Simulation summary

Within derived from a search for surface states (r²SCAN+rVV10), triclinic Be₄Zn₂SeS₅ (space group P1) (remark: may differ on a face or cut of like energy) is found to have a surface band gap as a percentage of the bulk gap at the semi-local level of 96 %.